| Formula | Case | Functional | Remark | Wavenumber of the lowest of three localised boron modes in a rigid host [cm⁻¹] | Frequency of the second-lowest of the three boron vibrational modes with the host held fixed [cm⁻¹] | Vibrational frequency ν_max of B (highest of 3 modes, fixed host) [cm⁻¹] |
|---|---|---|---|---|---|---|
| single B atom inserted into amorphous TiSi | in one cell, at the highest saddle of the easiest endless path, with nearby atoms Si 1.93, Si 2.01, Ti 2.27, Ti 2.38, Ti 2.42, Ti 2.58, Ti 2.85 Å away | r2SCAN meta-GGA | a learned potential made the glass; no mode is imaginary here, as the unstable one also moves the host | 277 | 435 | 727 |